Calculated properties

DFT (r2SCAN) gives the (110) face of Hf1 O2 [#29] (slab thickness = 3.6 Å) an ionization energy of 6.7 eV.
HISS+SOC predicts that the (100) face of Cd1 Hg2 Se1 Te2 [#36] (slab thickness = 6.7 Å) has a calculated band gap of 2.2 eV.